First-principles data

## Ni2Pt2Fe3Mn3 in P4mm
HSE06 hybrid DFT results
density of states N(E) averaged over approximately EF ± 0.2 eV: 0.319 states/eV per atom
spin polarization around the Fermi energy: -31.18 %
maximum local spin moment: 4.085 μB

## AsS2 in P-3m1
MS0 results
remark: doubtful: it includes the strain energy of another functional's geometry
enthalpy of formation: 0.1 eV atom⁻¹